First-principles data

r2SCAN-L predicts that a Hg atom occupying a Na lattice site (Hg(Na)) in NaInGe (F-43m) (site fraction 1/8) (remark: doubtful: it includes the strain energy of another functional's geometry) has a ΔE_sub of 1.59 eV.